Computed values

## VTa₂NbC₄ (space group R3̄m), W(Nb), 1 in 4
GGA-PBEsol results
ΔE_sub: 1.45 eV

## Cs₃AgO (space group P6₃/mmc)
RS-DDH results
theoretical Eg: 2.65 eV